{"compound": "c-silicon", "system": "Au–F defect pair (Au(Si)–F(i)), charge +1, spin 1/2, about Cs symmetry, nucleus: Si with 3 Si at 2.33 to 2.36 Å and 1 Au at 2.44 Å, 4.18 Å from the atom with the most spin, mean of 2 alike", "method": "HSE06", "remark": "rough, as it's sensitive to the k-mesh; the isotropic part lacks core polarization", "isotropic hyperfine constant a(²⁹Si) [MHz]": -20.0, "anisotropic part b of the silicon-29 hyperfine interaction (where A∥ = a + 2b) [MHz]": -8.98}